Calculated properties

Zr2AuAg3K4S8 (C2, No. 5), uniaxial strain ∥ [001]: +0.8% by r2SCAN -> calculated direct band gap 2.035 eV
wurtzite CdO (P63mc) by HSE06 -> calculated direct band gap 1.121 eV [experimental value: CdO (Fm-3m): smallest direct gap = 2.26 eV (polycrystal, optical, degenerate n-type, annealed at 900 C, Burstein shifted, photocurrent spectroscopy)]
Li6PO5F (F-43m) by PBEsol -> calculated direct band gap 5.297 eV
BiSF (P63mc, No. 186) by HSE06+D3(BJ) -> calculated direct band gap 2.636 eV, hole effective mass m_h* harmonically averaged over directions 0.647 m_0